DFT results

## CuCo(PO₄)₂ (space group P2₁/m), (101̄)-oriented surface, outermost layer 3 O, subsurface Co, from the bulk band edges
DFT (r2SCAN) results
ionization energy: 8.16 eV

## TlEuMo₂O₈ (space group P4/nnc), (101)-oriented surface, outermost layer a half layer of Tl, subsurface O, from the bulk band edges
DFT (r2SCAN) results
ionization energy: 7.64 eV

## BaInGaF₆ (space group P3m1), (112̄2)-oriented surface, outermost layer F, subsurface a half layer of F and GaF, from the bulk band edges
DFT (r2SCAN) results
ionization energy: 5.42 eV

## pentahydroborite (CaB₂O(OH)₆·2H₂O), (100)-oriented surface, outermost layer a half layer of H, subsurface O, H, a half layer of H and H, from the bulk band edges
r²SCAN+rVV10 results
ionization energy: 6.82 eV

## monoclinic barium disilicate, (001)-oriented surface, outermost layer a half layer of Ba, subsurface O, from the bulk band edges
hybrid DFT (HSE06) results
ionization energy: 6.00 eV

## Na₂Pr₄O₂Cl₉ (space group P2₁/m), (001)-oriented surface, outermost layer Cl, subsurface 2 Na, from the bulk band edges
DFT (r2SCAN) results
remark: 4f levels left out
ionization energy: 2.48 eV

## Cu₂MgGeTe₄ (space group I4̄2m), (101)-oriented surface, outermost layer a half layer of Mg, subsurface Te, from the bulk band edges
r²SCAN+rVV10 results
ionization energy: 5.12 eV

## BaSrLaBiO₆ (space group P1̄), (010)-oriented surface, outermost layer O, subsurface O and Sr, from the bulk band edges
hybrid DFT (HSE06) results
ionization energy: 6.62 eV

## Ga₂VMoO₆ (space group C2/c), (001)-oriented surface, outermost layer 3 O, subsurface Ga, from the bulk band edges
hybrid DFT (HSE06) results
ionization energy: 5.20 eV

## potassium cuprate(III) (space group Cmcm), (100)-oriented surface, outermost layer KCuO₂, subsurface KCuO₂, from the bulk band edges
hybrid DFT (HSE06) results
ionization energy: 5.58 eV

## Ca₉Sn₃O₂ (space group P3̄m1), (011̄2)-oriented surface, outermost layer a half layer of Ca, subsurface Ca₃Sn₃O₂, from the bulk band edges
DFT (r2SCAN) results
ionization energy: 2.08 eV

## Cs₂PoI₆ (space group Fm3̄m), (110)-oriented surface, outermost layer a half layer of I, subsurface Cs₂PoI₂, from the bulk band edges
r²SCAN+rVV10 results
ionization energy: 6.29 eV

## InAl₂N₃ (space group Cmc2₁), (100)-oriented surface, outermost layer Al, subsurface N, from the bulk band edges
DFT (r2SCAN) results
ionization energy: 5.97 eV

## orthorhombic-I zirconia (space group Pbca), (001)-oriented surface, outermost layer O, subsurface Zr, from the bulk band edges
DFT (r2SCAN) results
ionization energy: 7.67 eV

## Cu₂MgGeSe₄ (space group I4̄2m), (101)-oriented surface, outermost layer Se, subsurface Ge, from the bulk band edges
DFT (r2SCAN) results
ionization energy: 5.40 eV

## Ba₂LaTaO₆ (space group P2₁/c), (111)-oriented surface, outermost layer 2 O, subsurface 2 O and O, from the bulk band edges
hybrid DFT (HSE06) results
ionization energy: 6.28 eV

## InGeTaS5 (space group P-1), (102) surface, ending in GeS2 over S, from the bulk band edges
hybrid DFT (HSE06) results
ionization energy: 6.26 eV

## Ba3P4 (space group Fdd2), (100) surface, ending in P over P and Ba, from the bulk band edges
hybrid DFT (HSE06) results
ionization energy: 3.15 eV

## La₂O₂(O₂) (space group C2/m), (001)-oriented surface, outermost layer O, subsurface La, from the bulk band edges
hybrid DFT (HSE06) results
ionization energy: 6.11 eV

## InSb₃S₆ (space group P2₁/m), (101̄)-oriented surface, outermost layer S, subsurface Sb (out of SbS) and S, from the bulk band edges
r²SCAN+rVV10 results
ionization energy: 5.66 eV

## Tl₂Zn(SO₄)₂·6H₂O (space group P2₁/c), (010)-oriented surface, outermost layer O, subsurface H, from the bulk band edges
hybrid DFT (HSE06) results
ionization energy: 7.43 eV

## Ba2YAg5S6 (space group C2/m), (010) surface, ending in Ba2YAg5S6 over Ba2YAg5S6, from the bulk band edges
DFT (r2SCAN) results
ionization energy: 4.64 eV

## BaAuSbTe₃ (space group P2₁/m), (111̄)-oriented surface, outermost layer 2 Te, subsurface Au, from the bulk band edges
r²SCAN+rVV10 results
ionization energy: 4.63 eV

## gillespite-type CaCrSi₄O₁₀, (001)-oriented surface, outermost layer a half layer of Ca, subsurface CrO₄, from the bulk band edges
r²SCAN+U results
ionization energy: 4.01 eV